Calculated properties

When ordered Al1.5Ga0.5O3 in R3 is calculated with DFT (PBE), the D_calc is 4.513 g/cm^3, the mean NN distance is 1.887 angstrom, the a is 4.872 angstrom, the c is 13.24 angstrom and the mean nearest-neighbour (NN) distance of aluminum for a coordination number of 6 is 1.936 angstrom.
When YAgIn in I4mm is calculated with PET-OMat-S (machine-learned potential), the GH is 22.19 GPa, the modulus of elasticity (Hill average) is 59.24 GPa, the elastic stiffness c11 is 72.54 GPa, the elastic stiffness c12 is 48.65 GPa, the elastic stiffness c13 is 53.74 GPa and the elastic stiffness c33 is 85.45 GPa.
We ran DFT (r2SCAN) on the neutral manganese vacancy in MnFeNi in I4mm (54-atom simulation cell, with respect to the elemental phases) (remark: doubtful: it includes the strain energy of another functional's geometry) and found that its energy of formation is 0.98 eV.
We ran EAM (force field) on γ-TiCu (110) in P4/nmm (8.8 Å thick film) and found that its surface energy per unit area is 1.51 J/m2.
We ran DFT (PBEsol) on gallium replacing cobalt in HfCoNiSi2 in I-4m2 (1 in every 5 substituted) and found that its electronic DOS in a window of about ±0.4 eV centered on the Fermi energy is 0.573 states/eV per atom.
When TiMoFe2 in P4/mmm is calculated with DFT-LDA, the magnetic moment per atom is 0.40 Bohr magnetons per atom.
We ran DFT-LDA on a (100)-oriented slab of RuB2 (about 7 Å thick, with cobalt in place of the outermost ruthenium) and found that its electronic DOS in a window of about ±0.2 eV centered on the Fermi energy is 0.409 states/eV per atom.
We ran DFT (r2SCAN) on TiNiGa (10-10) in P-62m (5.8 Å thick film) and found that its electronic DOS in a window of about ±0.2 eV centered on the Fermi energy is 0.945 states/eV per atom.
When ScCu2GaO4 (11-20) in P-3m1 (6.2 Å thick film) is calculated with DFT (PBEsol), the electron affinity (EA) is 3.50 eV.
We ran MACE-MPA-0 (machine-learned potential) on wolframite-type ScTaO4 and found that its atomic volume is 12.0 Å3/atom.
We ran DFT (r2SCAN) on bismuth replacing hafnium in Mg2GeHfO6 in R3 (1 in every 4 substituted) and found that its a is 5.171 angstrom, its c is 13.78 angstrom, its average of the 6 shortest interatomic distances from the doping site is 2.227 angstrom and its change in cell volume per atom is 1.115 %.
When AlGaN2 in P3m1 is calculated with DFT (r2SCAN) (remark: doubtful: it includes the strain energy of another functional's geometry), the alloy formation enthalpy from the P63mc parent compounds AlN and GaN is 9.185 meV per atom.
When α-LiGaO2 (11-20) in R-3m (5.8 Å thick film) is calculated with DFT (PBEsol), the electron affinity (EA) is 3.31 eV.
When Si4GeC3 in P-43m is calculated with DFT (PBEsol) (remark: doubtful), the electronic DOS in a window of about ±0.4 eV centered on the Fermi energy is 0.121 states/eV per atom.
When zinc-blende AlP (110) (7.7 Å thick film) is calculated with PBE+D3, the ionization energy is 5.56 eV.
When the (100) surface of MoPt in Pmma (11.3 Å film) is calculated with DFT (PBEsol), the vacuum work function is 4.90 eV.